{"compound": "rhombohedral Ba2CaMg3F12", "space_group": "R-3m", "method": "r2SCAN", "computed E_g^dir [eV]": 7.67}
{"compound": "monoclinic AgCuF3", "space_group": "C2/c", "method": "r²SCAN+U", "computed E_g^dir [eV]": 2.30}
{"compound": "monoclinic Fe2GaO4", "space_group": "C2/c", "method": "HSE06", "computed E_g^dir [eV]": 1.15}
{"compound": "monoclinic Tl2Ag2HfSe4", "space_group": "C2/m", "method": "HSE06", "computed E_g^dir [eV]": 1.22, "computed band gap with SOC [eV]": 0.97, "computed minimum direct band gap with spin-orbit coupling [eV]": 1.15}
{"compound": "beta-hexaboron monoxide", "method": "HSE06", "computed E_g^dir [eV]": 2.97, "computed band gap with SOC [eV]": 2.77}
{"compound": "orthorhombic K3TaTe2S2", "space_group": "Fmm2", "method": "HSE06", "computed E_g^dir [eV]": 2.37, "computed band gap with SOC [eV]": 2.29, "computed minimum direct band gap with spin-orbit coupling [eV]": 2.29}
{"compound": "orthorhombic CsV2O4(IO3)3", "space_group": "Ima2", "method": "HSE06", "computed E_g^dir [eV]": 2.71, "computed band gap with SOC [eV]": 2.71, "computed minimum direct band gap with spin-orbit coupling [eV]": 2.71}
{"compound": "monoclinic C6H4N4O3Zn", "space_group": "P21/c", "method": "r²SCAN+rVV10", "computed E_g^dir [eV]": 3.34}
{"compound": "tetragonal CdTh(AsO4)2", "space_group": "I-4m2", "method": "HSE06", "computed E_g^dir [eV]": 5.13, "computed band gap with SOC [eV]": 5.07, "computed minimum direct band gap with spin-orbit coupling [eV]": 5.14}
{"compound": "InPuCl4", "space_group": "C2/c", "method": "HSE06", "computed E_g^dir [eV]": 2.81}
{"compound": "triclinic C16H20Cl2CuN4O10", "space_group": "P-1", "method": "HSE06", "computed E_g^dir [eV]": 4.00}
{"compound": "half-Heusler ScNiBi", "method": "GW (G0W0@HSE06)", "computed E_g^dir [eV]": 1.29, "quasiparticle residue at the top of the valence band": 0.76, "quasiparticle weight at the conduction band minimum": 0.74, "computed minimum direct band gap with spin-orbit coupling [eV]": 0.97}
{"compound": "triclinic Sr4(BO3)2(O2)", "space_group": "P-1", "method": "HSE06", "computed E_g^dir [eV]": 4.90, "computed band gap with SOC [eV]": 4.88}
{"compound": "monoclinic tribarium tungstate", "space_group": "C2/m", "method": "HSE06", "computed E_g^dir [eV]": 4.44, "computed band gap with SOC [eV]": 4.02, "computed minimum direct band gap with spin-orbit coupling [eV]": 4.42}
{"compound": "rhombohedral ScAl(BO3)2", "space_group": "R-3", "method": "GW (G0W0@r²SCAN)", "computed E_g^dir [eV]": 8.28, "quasiparticle residue at the top of the valence band": 0.80, "quasiparticle weight at the conduction band minimum": 0.80}
{"compound": "orthorhombic calcium zinc arsenate hydroxide", "space_group": "P212121", "method": "HSE06", "computed E_g^dir [eV]": 4.87, "computed band gap with SOC [eV]": 4.87}